Simulation summary

r2SCAN+rVV10 predicts that a neutral Al atom on Ga's site in clean GaN(0001)-2×2 with Ga adatoms, strained by −3.0% in its plane (surface supercell of 0.99 nm²) (remark: this method missed its lab check) has a segregation energy from the fifth atomic layer to an adatom's place (negative if favourable) of 2.34 eV, a segregation energy from the fifth atomic layer to the top atomic layer (a site that bears an adatom) (negative if favourable) of 0.64 eV, a segregation energy from the fifth atomic layer to the top atomic layer (a threefold site) (negative if favourable) of 0.35 eV and a relative energy of the impurity in the third vs. the fifth atomic layer (negative if the third is more stable) of -0.08 eV.